PBE+D3(BJ) predicts that a two-dimensional (2D) nanosheet of WReS4 in Pm, monoclinic (2 monolayers) has a work function of 4.3 eV.

Measurements on CaB6 (Pm-3m) find a work function of 2.86 eV (thermionic emission). PBEsol predicts that the CaB6(110) surface in Pm-3m, cubic (14.6-Å-thick slab) has a work function of 5.1 eV.

r2SCAN predicts that the TiLaGe2(001) surface in Cmcm, orthorhombic (8.3-Å-thick slab) has a work function of 3.4 eV.

PBE+D3(BJ) predicts that a neutral Bi-on-Te antisite (Bi_Te) (next to 2 Bi and 1 Sb) in a sheet of BiSbTe3 (20-atom simulation cell) (remark: doubtful) has a work function of 5.1 eV.

PBE predicts that the (001) surface of PdBiSb in P-1 (6.3 Å film) has a work function of 3.9 eV.

PBE predicts that the (100) surface of ZrTiSi2 in Pmn21 (5.6 Å film) has a work function of 3.9 eV.

PW91 predicts that a slab cut parallel to the (110) plane of NiMoSi (ca. 10 Å thick, in the ordered crystal's own setting) has a work function of 4.8 eV.

PBE predicts that a two-dimensional (2D) nanosheet of HfSTe in P3m1, trigonal (2 monolayers) (remark: doubtful) has a work function of 4.9 eV.

Measurements on MoC (phase not stated) find a work function of 3.8 eV. PBE gives the WC-type MoC(11-20) surface (7.3-Å-thick slab) a work function of 4.2 eV.

LDA gives substitutional Pb on the Bi site (Pb_Bi) in a sheet of BiSbSeTe2 (substitution level 1/4) a work function of 5.3 eV.

PBEsol gives the IrO2(001) surface in P42/mnm, tetragonal (4.7-Å-thick slab) a work function of 4.9 eV.

LDA gives a sheet of NbMo2S3Se3 in Cm (2 layers) (remark: doubtful) a work function of 5.7 eV.

PBE gives a slab cut parallel to the (010) plane of PbGeO4 (approximately 10 Å in thickness, {110}-oriented in the parent tetragonal frame, sulfur in place of the outermost oxygen) a work function of 6.2 eV.

PBEsol predicts that the GaMo4Se8(001) surface in F-43m, cubic (10.1-Å-thick slab) has a work function of 4.9 eV.

r2SCAN predicts that the NiCoRuSi6(100) surface in Imm2, orthorhombic (5.7-Å-thick slab) has a work function of 4.9 eV.

PBEsol predicts that the neutral Sb vacancy (V_Sb) (next to 6 Te) in a sheet of GeSb2Se2Te2 (28-atom simulation cell) (remark: doubtful) has a work function of 5.6 eV.

rSCAN gives substitutional Si on the Sb site (Si_Sb) (site 3 of 4) in a sheet of SnGeSb4Se8 (x_Si = 25%) (remark: doubtful) a work function of 5.4 eV.

PBE+D3(BJ) gives a two-dimensional (2D) nanosheet of V2O2ClBr in Pmm2, orthorhombic (1-layer slab) (remark: doubtful) a work function of 4.9 eV.

WC predicts that a two-dimensional (2D) nanosheet of Fe4S2TeSe has a work function of 4.9 eV.

r2SCAN predicts that the (100) surface of CoAgSn2 in Pmn21 (5.8 Å film) has a work function of 4.2 eV.

PBEsol gives the Nb3Hf2(010) surface in Fmmm, orthorhombic (4.9-Å-thick slab) a work function of 4.0 eV.

PBEsol predicts that the (110) surface of CoNiGeSi in Pmm2 (8.9 Å film) has a work function of 4.9 eV.

PBE predicts that the Mo2Ti2CN(100) surface in Imm2, orthorhombic (8.4-Å-thick slab) has a work function of 3.7 eV.

PBE predicts that the Al2Co(001) surface in P2/m, monoclinic (6.3-Å-thick slab) has a work function of 4.4 eV.

PBEsol predicts that substitutional Sb on the Ta site (Sb_Ta) in a sheet of TaSe2 (x_Sb = 8.33%) has a work function of 5.5 eV.

r2SCAN+D3(BJ) predicts that the ordered Ga0.5Al0.5(100) surface in Aem2, orthorhombic (9.1-Å-thick slab) has a work function of 4.3 eV.

Measurements on TiN (Fm-3m) find a work function of 3.74 eV. AM05 predicts that the rock-salt TiN(001) surface in Fm-3m, cubic (4.3-Å-thick slab) has a work function of 2.4 eV.

LDA gives a slab cut parallel to the (100) plane of Ba2K5Sb3 (around 9 Å in thickness, indices relative to the ordered structure's axes, outermost K exchanged for Na) a work function of 2.2 eV.

In the lab, Ag (Fm-3m) shows a work function of 4.74 eV. PBEsol predicts that the (0001) surface of hcp Ag in P63/mmc (9.5 Å film) (remark: doubtful: the k-mesh, or the interpolation on it, may be too coarse) has a work function of 4.6 eV.

HSEsol gives a slab cut parallel to the (11-20) plane of LuScSbBi (approximately 9 Å thick) (remark: doubtful: this k-mesh is coarse for a metal) a work function of 4.0 eV.

PBEsol predicts that the Co2ScSi2(100) surface in I4/mmm, tetragonal (5.6-Å-thick slab) has a work function of 4.5 eV.

PBE gives the AlCuNi(110) surface in I4mm, tetragonal (12.3-Å-thick slab) a work function of 4.8 eV.